Calculated properties

Crystal  Symmetry  Method  Remark  Enthalpy of formation [eV per atom]
InAgCu₂Sn₈  I4/mmm  TM  doubtful: it includes the strain energy of another functional's geometry  0.0
ZrGeO4  I41/amd  LDA  doubtful: it includes the strain energy of another functional's geometry  -2.9
RbNa₂H₃  Immm  r2SCAN  -  -0.3
La₂Rh₄NiPdB₂  I4/mmm  HSE06  -  -0.8